Computed values

crystal  space group  system  theory  remark  result
CuZrSi2  No. 129  Ga dopant on a Si site (4-fold site), sublattice concentration 1/16  DFT-PBEsol  doubtful  D(E) averaged from about 0.4 eV below to about 0.4 eV above EF 0.391 states/eV per atom
VN  No. 194  -  DFT-PBEsol  -  D(E) averaged from about 0.4 eV below to about 0.4 eV above EF 0.489 states/eV per atom
InI  No. 63  2D form, 2-layer  DFT (LDA)  -  ionization potential (IP) 5.00 eV
GaInLi3  -  thin (11-20)-oriented layer, ca. 9 Å thick, outermost indium exchanged for cadmium  RPBE  -  work function Φ 3.58 eV
GaFeMo(100) surface  No. 107  slab thickness = 4.3 Å  DFT-PBEsol  doubtful  mean distance to the closest neighbouring atom 2.371 angstrom; height difference between the highest and lowest nuclei in the film 3.482 angstrom; minimum nearest-neighbour distance 2.171 angstrom
SnTaZrSe4S2  -  2D form  DFT (LDA)  -  calculated energy band gap 0.00 eV
Sb  -  (0001) film, about 7 Å thick, with Sn for the outermost Sb  DFT-PBEsol  -  work function Φ 4.36 eV
Ru2Rh(0001) surface  No. 164  slab thickness = 13.2 Å  DFT-PBE  -  work function Φ 5.22 eV